Computed values

TiSiC2 (P3m1), at 12 GPa | PBE | volume per atom: 11.1 Å^3/atom
Ni<sub>3</sub>Cr<sub>3</sub>Ta<sub>6</sub>C<sub>2</sub> (No. 44) | PBE | net magnetization: 0.00 μ_B/atom
CsCl-type AlSc, -1.5% biaxial strain in the (001) plane | LDA | volume per atom: 18.0 Å^3/atom
Zr<sub>7</sub>P<sub>4</sub>O<sub>8</sub> (No. 2), +0.5% uniaxial strain along [010] | SevenNet-0 (machine-learned potential) | volume per atom: 16.5 Å^3/atom